First-principles data

r2SCAN+rVV10 predicts that MgHg₂CdSe₄ in #121 (at T = 300 K) has a lattice thermal conductivity of 0.57 W/(m K), an isotopically pure lattice thermal conductivity of 0.58 W/(m K), a lattice thermal conductivity in 100 nm grains of 0.51 W/(m K), a lattice thermal diffusivity of 0.41 mm²/s, an isochoric heat capacity of 1.41 MJ/(m³ K) and a heat capacity weighted anharmonic linewidth percent of frequency of 7.1.

r2SCAN+U gives SrNi2TeO6 in R3 (at 300 K) a cubic forces at classical thermal displacements percent of harmonic of 14, a four phonon percent of heat carrying phonons scattering of 5 and a tunnelling percent of conductivity of 5.